First-principles data

| crystal | case | method | remark | result |
|---|---|---|---|---|
| amorphous indium gallium zinc oxide with an atomic ratio of In:Ga:Zn = 1:3:2 | O atom (bonded to 1 In, 2 Ga and 1 Zn; to 1 In, 1 Ga and 1 Zn without the defect; 3.60 Å from the defect) at an O vacancy holding two H (charge +2; as one H on metal and a hydroxyl; the missing O was bonded to 2 Ga and 2 Zn; nearest metals Zn at 1.5 Å, Ga at 1.9 Å, Zn at 2.2 Å, Ga at 2.3 Å and Ga at 3.3 Å) | LAK on r2SCAN geometries | such values missed their lab check; a learned potential made the glass | C_Q(¹⁷O) -2.19 MHz |
| Ta(NMe2)5 adsorbed on bare monoclinic HfO2(001) | coverage 0.95 per nm², reacted: split into TaC8H24N4 (on Hf and O) and C2H6N (on Hf), 1 Ta-N bond opened | rev-vdW-DF2//r2SCAN+rVV10 | not checked against measurements; the clean slab may have lower forms; other products may be lower | reactive adsorption energy from the gas (negative if exothermic) -2.36 eV |